Ru(tmm)(CO)₃* -> Ru(CO)₃* + tmm* on Ru(10-15) with 11.8 H/nm² precoverage, 1.69 nm² cell, tmm: trimethylenemethane; harmonic transition-state theory on r2SCAN+rVV10//rev-vdW-DF2 (remark: the same calculation in rev-vdW-DF2 missed its lab check on clean surfaces' barriers; may be too fast, as any rise to the separated fragments isn't counted); log10 of the reactive sticking coefficient at 300 °C, neglecting site blocking by the layer: 0.0
the reaction MoCp(CO)2(NO)* → Mo(cyclo[CCHCHCHCH])(CO)2(NO)* + H* on Mo(110) precovered with 6.8 O per nm², 1.75 nm² cell; harmonic transition-state theory on RPBE//rev-vdW-DF2 (remark: the barrier may be too high, as the path starts above the reactants' lowest state; may be too fast, as any rise to the separated fragments isn't counted); log10 of the reactive sticking coefficient at 300 °C, neglecting site blocking by the layer: -0.1